Computed values

1. cubic Ti2Ni (#227), (311) face: DFT (r2SCAN) surface energy 2.21 J m⁻²
2. orthorhombic ZnGeAsP (#24), (211) face: DFT (r2SCAN) surface energy 0.85 J m⁻²
3. Sr4SnN4 (P21/c), (10-1) surface: DFT (r2SCAN) surface energy 0.95 J m⁻²
4. monoclinic Ti5O (#15), (11-2) face: DFT (r2SCAN) surface energy 2.24 J m⁻²
5. orthorhombic K3In3Bi2 (#63), (110) face: DFT (r2SCAN) surface energy 0.21 J m⁻²
6. tetragonal TiNb4Mo3 (#123), (113) face: DFT (r2SCAN) surface energy 2.68 J m⁻²
7. trigonal Li2BaMg(PO4)2 (#147), (01-12) face: DFT (r2SCAN) surface energy 0.84 J m⁻²
8. Mg2HgCdS4 (I-42m), (102) surface: r²SCAN+rVV10 surface energy 0.62 J m⁻²
9. τ-boride Nb2Co21B6, (100) face: DFT (r2SCAN) surface energy 2.93 J m⁻²
10. orthorhombic Ti2Pd2Au (#63), (010) face: DFT-PBEsol surface energy 1.73 J m⁻²
11. monoclinic Ag2MgSiTeSe3 (#8), (001) face: DFT (r2SCAN) (remark: may be polar) surface energy 0.79 J m⁻²
12. La2ThSe5 (Pnma), (011) surface: DFT (r2SCAN) surface energy 0.56 J m⁻²